HfZrGe₂S₂ in No. 99 | PET-MAD-S 1.6 (machine-learned potential) | formation energy from the elements -1.3 eV/atom
W₂Ti₂C₃Si in No. 164 | r2SCAN | formation energy from the elements -0.5 eV/atom